Calculated properties

niobium trialuminide in I4/mmm, #139, D022 structure, in shear on (010) along [100], other stresses relaxed / r²SCAN (remark: not checked against measurements) / engineering shear strain at the peak stress: 26.3 %